DFT results

* RhRu2U (P4/mmm): r2SCAN dNN(Ru–Rh) 2.80 Å, dNN(U–Ru) 2.80 Å
* SnPdTe3 (P21/m): r2SCAN+rVV10 formation energy per atom -0.25 eV atom⁻¹
* Pb3CoLa5 (P63/mcm): r2SCAN calculated density 7.88 g cm⁻³
* LiY4Ru3 (P4/mmm): r2SCAN hyperbolic spectral bandwidth Δ(ħω) 0.00 eV, mean imaginary part of the interband dielectric function from 800 to 2500 nm 28
* C10H18O4 (P-1): r2SCAN+rVV10 elastic stiffness constant C44 9.2 GPa, elastic stiffness constant C55 5.6 GPa, elastic stiffness constant C66 10.7 GPa, elastic stiffness constant C14 0.4 GPa, elastic stiffness constant C15 0.3 GPa, elastic stiffness constant C16 -1.0 GPa
* Sr2SbO2Te2 (C2/m): r2SCAN+rVV10 ε″ (interband, 3 eV) 6.0, ε″ (interband, 5 eV) 6.5
* LiYAsH (P4/nmm): r2SCAN shifted to the HSE06 gap long-wavelength refractive index 3.31, electronic part of the relative permittivity (εel) 11.0, real part of the complex refractive index at 589 nm 4.93, long-wavelength birefringence 0.076, double refraction for 589 nm light 1.621, absorption threshold for vertical transitions at α = 1 μm⁻¹ 1.27 eV
* BiMn2PtO8 (Cmmm): r2SCAN+U number of electrons in occupied 5d states per Pt atom 7.5, band center ε_5d − EF of occupied Pt states -4.60 eV, number of electrons in occupied 2p states per O atom 4.9, band center ε_2p − EF of occupied O states -4.19 eV
* BiAu2CaSb (P21/m), 121Sb Mössbauer spectroscopy: r2SCAN+rVV10 Sb isomer shift relative to InSb 0.60 mm/s, Sb Mössbauer quadrupole coupling constant e²qQ 2.58 mm/s, electric field gradient (EFG) Vzz at antimony nuclei -5.88 ×10²¹ V/m², EFG asymmetry (Sb) 0.74
* ScAm(BO3)2 (R-3): r2SCAN formation energy per atom -3.13 eV atom⁻¹
* K2Be(SeO4)2·2H2O (P21/c): r2SCAN computed hydrostatic deformation potential of the lowest direct gap (dE/d ln V) -1.03 eV, bulk modulus B 25.9 GPa
* Na2RbAsO4 (I-42m): r2SCAN number of electrons in occupied 4p states per Rb atom 6.0, Rb 4p-band center vs. VBM (occupied states) -8.63 eV, number of electrons in occupied 4s states per As atom 0.5, As 4s-band center vs. VBM (occupied states) -7.08 eV, number of electrons in occupied 4p states per As atom 1.2, As 4p-band center vs. VBM (occupied states) -3.64 eV